- SbAsO4 [I41md]: DFT-PBEsol E_form -1.20 eV atom⁻¹
- GaCuMg2Se4 [I-42m]: DFT-PBEsol E_form -0.81 eV atom⁻¹
- Ba3FeNb2O9 [P-3m1]: DFT-r2SCAN E_form -2.98 eV atom⁻¹
- CsCN [Pmmn]: PET-MAD-S 1.6+D3(BJ) (machine-learned potential) E_form -0.43 eV atom⁻¹; vs measured: CsCN (Pm-3m): formation enthalpy -27 kcal/mol, or -0.39 eV/atom (298 K)
- NaAg3SiSe4 [P-43m]: DFT-r2SCAN E_form -0.35 eV atom⁻¹
- Ga2Ag2Pt3Pd [I4mm]: r2SCAN+SOC E_form -0.41 eV atom⁻¹
- Al5RhLa [P4/mmm]: DFT-r2SCAN E_form -0.59 eV atom⁻¹
- SnInNb4Hf4 [Cmmm]: mBEEF (remark: doubtful: it includes the strain energy of another functional's geometry) E_form -0.18 eV atom⁻¹
- TaInF6 [R-3m]: SevenNet-l3i5 (machine-learned potential) E_form -2.98 eV atom⁻¹
- Sn2HfS5Se [P3m1]: optPBE-vdW E_form -0.89 eV atom⁻¹
- K3ZnF6 [P-1]: DFT-HSE06 E_form -2.37 eV atom⁻¹
- Ti2NbSn [Ama2]: OFR2 (remark: doubtful: it includes the strain energy of another functional's geometry) E_form -0.28 eV atom⁻¹
- Ir3Ge [I4/mcm]: MS1 E_form -0.10 eV atom⁻¹
- GaYO2Te [P4mm]: SevenNet-0 (machine-learned potential) E_form -2.04 eV atom⁻¹
- Ga2BP3 [P3m1]: DFT-PBEsol E_form -0.19 eV atom⁻¹
- Nb3Mo5 [Amm2]: DFT-PBEsol E_form -0.09 eV atom⁻¹